Computed values

| formula | space group | case | method | remark | result |
|---|---|---|---|---|---|
| a-Si3N4 with an areal density of 4.3 per nm² for NH2 and 4.3 per nm² for NH | - | reaction N-[C4H8O]* + Ru(EtCp)2 → N-Ru(EtCp)* + [C4H8O]EtCp* (Ru(EtCp)2 = bis(ethylcyclopentadienyl)ruthenium) at a full inhibitor layer of butanal (bound by butanal → C4H8O*; 0.9 per nm²), slab cell with a surface area of 1.16 nm² | HSE06-D3(BJ)//r2SCAN+rVV10 | not checked against measurements; a structure isn't fully relaxed; from a constrained structure, not a true saddle; its edge-sharing tetrahedra may be unusually reactive; one patch of a glass that a learned potential made; the slab has a lower form | ΔE‡ relative to the separated reactants 5.18 eV; activation barrier relative to the adsorbed state 6.36 eV |
| amorphous Al2O3 surface at a coverage of 7.2 OH per nm² | - | B atom (in B2H6; bonded to 4 H) of reacted B2H6 (rearranged), adsorbed at a surface density of 0.90 × 10¹⁴ per cm² | HSE06 ΔSCF on r2SCAN+rVV10 geometries | not checked against measurements; one small patch, and a learned potential made the glass; the surface is metastable, as it has a lower form; other products may be lower | B 1s CLS vs. the B site with 4 H and one B as bonded neighbors in gas-phase B2H6 -3.20 eV |
| elementary step CH3OH* → CH3O* + H* over Mo(110) in the presence of 1.7 adsorbed PhEt molecules per nm² | - | 1.75 nm² cell, PhEt: ethylbenzene | harmonic transition-state theory on RPBE//rev-vdW-DF2 | the search may have missed a lower arrangement of the layer | log10 of the reverse reaction rate per site in s⁻¹ at unit coverages and 300 °C -0.8 |
| dissociative ionization of gas-phase AsO2F by electron impact to give AsO2⁺ + F + 2e⁻ | - | - | CCSD(T)//ωB97X-D3(BJ) | not checked against measurements | thermodynamic threshold (T = 0 K) 14.62 eV |
| gas-phase reaction [Sr(NH2)2]2 → 2 Sr(NH2)2 | - | - | ωB97M(2)//PBE0-D3(BJ) | not checked against measurements | reaction enthalpy for dissociation at 298 K 291.8 kJ mol⁻¹ |
| gaseous GeClI | - | name: chloroiodogermylene | binary-encounter-Bethe (BEB) theory on Hartree-Fock orbitals with an ωB97M-V threshold | not checked against measurements | maximum total electron-impact ionization cross section 12.0 Å²; incident electron energy at maximum ionization cross section 57 eV |
| gas-phase ion-pair dissociation e⁻ + C2F3Cl → C2F3⁺ + Cl⁻ + e⁻ | - | parent molecule: chlorotrifluoroethylene | r2SCAN-D4//ωB97X-D3(BJ) | not checked against measurements; a ground state's spin is unsure | thermodynamic threshold (T = 0 K) 10.19 eV |
| 4H-silicon carbide | P63mc | point defect Pt_i, N↑ − N↓ equivalent to 1 μB at q = -1 and 0 μB at q = -2 | HSE06 | such values missed their lab check | emission FWHM at 0 K for hole capture in charge state -2 0.40 eV |
| anatase titania | I41/amd | V_Ti-H_i complex, charge -3, atom: O with 2 Ti at 1.79 to 1.81 Å, 2.3 Å from the defect | HSE06 ΔSCF on r2SCAN geometries | such values missed their lab check | O 1s core-level shift relative to the perfect crystal -0.87 eV |
| SiI_ads + H_ads -> HI_ads + Si_ads on CoSi2(111) (Si-terminated) | - | - | r2SCAN+rVV10//rev-vdW-DF2 | not checked against measurements | reaction energy with each species adsorbed separately 1.75 eV |
| isolated system of one neutral scandium atom and one neutral krypton atom | - | lowest electronic state found, relative to the separated-atom limit | scalar-relativistic PBE0 | not checked against measurements | potential energy of interaction with the atoms 3.25 Å apart 0.136 eV; potential energy of interaction with the atoms 3.5 Å apart 0.074 eV |
| a-SiO2 with a free-OH surface coverage of 1.4 groups/nm² | - | etch step (*O)3SiF + HCl(g) → (*O)2SiClF + *OH (HCl breaking the Si-O back bond), Si site with initial bond lengths Si-F 1.58 Å and Si-O 1.63, 1.63, 1.65 Å, breaking the 1.65 Å bond, 1.45 nm² cell | r2SCAN+rVV10 | one patch of a glass that a learned potential made; one site of one small amorphous model; other bonds change too; the surface is metastable, as it has a lower form | newly formed Si–Cl bond distance in the product state 2.03 angstrom; newly formed O–H bond distance in the product state 0.96 angstrom |
| non-crystalline In–Ga–Zn oxide with [In]:[Ga]:[Zn] = 1:3:2 | - | Ga atom (neighbours O at 1.82, 1.85 and 1.86 Å; nearest metal Zn at 2.97 Å; 2.07 Å from the defect) with the most spin in its sphere at an O vacancy holding two H (charge +1; as one H on metal and a hydroxyl; the missing O was bonded to 2 Ga and 2 Zn; nearest metals Zn at 1.7 Å, Ga at 1.9 Å, Ga at 2.3 Å, Zn at 2.5 Å and Ga at 3.4 Å) | HSE06 on r2SCAN geometries | a learned potential made the glass; it may ionize in a larger cell; this form is never the stable one in HSE06 | local s spin magnetization inside the PAW sphere 0.068 electrons; p spin population ρ_p inside the atom's PAW sphere 0.083 electrons; d-orbital spin population in the atom's PAW sphere 0.018 electrons |
| bare W(110) | - | reaction Ru(EtCp)2 → C14H17Ru* + H* (by C-H scission; Ru(EtCp)2 = bis(ethylcyclopentadienyl)ruthenium) at a full inhibitor layer of ethanol (bound by EtOH → C2H5O* + ½ H2; 6.7 per nm²), 1.48 nm² cell | optB88-vdW//r2SCAN+rVV10 | not checked against measurements | energy change of reaction from isolated reactants to adsorbed products 1.18 eV |
| SiO2 layer on the 4H-SiC(11-20) surface | - | Si atom (bonded to 1 F at 1.60 Å and 3 C at 1.83 to 1.86 Å; bonded to the added F; 0.9 Å into the 4H-SiC from the interface) at a Si dangling bond (backed by three C) with added F (charge 0; 0.2 Å into the 4H-SiC from the interface) in a stack | HSE06 | one small model of the interface | ground-state Si partial charge from intrinsic atomic orbitals 1.33 e |
| H⁻ + SnI2⁺ (rearranged) ion-pair channel of gas-phase SnHI2 under electron impact | - | - | PBE0-D3(BJ)//ωB97X-D3(BJ) | not checked against measurements | thermodynamic threshold (T = 0 K) 9.24 eV |
| the reaction NH3* + Cl* → NH2* + HCl* on Rh(111) precovered with 6.0 Cl per nm² | - | 1.01 nm² cell | harmonic transition-state theory on rev-vdW-DF2 | this method missed its lab check on clean surfaces' barriers | lg(k_f/s⁻¹) at 200 °C, site-normalised, unit coverages -7.0; lg(k_f/s⁻¹) at 300 °C, site-normalised, unit coverages -3.7; lg(k_f/s⁻¹) at 400 °C, site-normalised, unit coverages -1.3; log10 of the reverse reaction rate per site in s⁻¹ at unit coverages and 300 °C 7.7 |
| an extra Si atom in amorphous W2C | - | relaxed from the largest voids, mean over sites | r2SCAN | this method missed its lab check; a learned potential made the glass; the glass settled further at some sites; other atoms move most in some hops; single hops understate the barrier to diffusion | minimum single-hop barrier 1.83 eV; solution energy at the transition state of the lowest-barrier hop (bulk Si reference) 2.16 eV |
| borophosphosilicate glass with three B and two P to 14 Si (modelled as Si28B6P4O75) | - | reaction B-O + HCl → B-Cl + H-O of one molecule with one B-O bond, at one 1.35 Å bond picked for a low product, with the attacked B bonded to 3 O, and the leaving O to 1 B and 1 Si at an angle of 134° to the bond | r2SCAN+rVV10 | barely checked against measurements; the glass is a bond-switching model; probably about 0.2 eV too low, to judge by coupled cluster on molecules; the attacked bond doesn't fully break | transition state energy E_TS (referenced to the free gas and pristine glass) 0.74 eV; reaction barrier measured from the molecule's most stable state beside the bond 0.80 eV |
| La-Cu-In compound La2Cu2In | P4/mbm | at the r2SCAN equilibrium geometry | r2SCAN | - | average Fermi velocity 4.08 ×10⁵ m/s |
| crystalline CdF2 | Fm-3m | etch reaction CdF2(s) + 2 CH4(g) → Cd(CH3)2(g) + 2 HF(g) | HSE06-D3(BJ)//r2SCAN+rVV10 | only r2SCAN+rVV10 has a lab check's verdict | energy change of the overall reaction per etched atom 4.19 eV |
| rutile TiO2 with 1 Mg_Ti and 1 V_O per 8-f.u. cell | - | lowest-energy arrangement considered, (101) film with in-plane lattice parameters fixed to those of MoO2, SG P1, axes as in ideal rutile | r2SCAN+rVV10 | this method missed its lab check; for one orientation of the dopants; the cell is polar, so this may be a frozen ferroelectric's response; r2SCAN+rVV10 missed a lab check of how strain shifts anatase's soft mode; undoped rutile TiO2 comes out much too soft | frequency of the soft mode polarized along a 76 cm⁻¹; soft phonon frequency for polarization along b 86 cm⁻¹; soft phonon frequency for polarization along c 76 cm⁻¹; soft-mode fraction of the ionic dielectric constant along a 0.28; soft-mode fraction of the ionic dielectric tensor component ε_ion,bb 0.16; soft-mode share of the c-axis lattice permittivity 0.14 |
| the gas-phase ion-pair formation e⁻ + MnH(CO)2 → MnH(CO)⁻ + CO⁺ + e⁻ | - | - | PBE0-D3(BJ)//ωB97X-D3(BJ) | not checked against measurements; a ground state's spin is unsure | thermodynamic threshold (T = 0 K) 14.13 eV |
| pre-reaction complex of the gas-phase protolysis MoCl5 + (CH3)3CNH2 → Mo((CH3)3CNH)Cl4 + HCl | - | in the doublet electronic state | ωB97X-D3(BJ) | - | separation of the hydrogen and chlorine atoms between which the reaction forms a bond 2.63 angstrom; H-Cl Mayer bond order (bond formed by the reaction) 0.00 |